Calculated properties

Task: estimate the DFT (PBEsol) result for Li₂PdF (R-3m).
Answer: phonon-limited resistivity at 300 K along the best direction 3.98 μΩ cm, ratio of the highest to the lowest resistivity by direction 46.16, phonon-limited resistivity at 77 K by Ziman's formula 0.89 μΩ cm, rise of the phonon-limited resistivity with temperature at 300 K 0.37 % per K, Drude lifetime of the electrons at 300 K 34.5 fs and plasma energy in PBEsol 4.90 eV

Task: estimate the DFT (PBEsol) result for WSi (P213).
Answer: phonon-limited resistivity at 300 K along the best direction 65.27 μΩ cm, ratio of the highest to the lowest resistivity by direction 1.00 and resistivity at 300 K of a square wire 8 nm wide 75.1 μΩ cm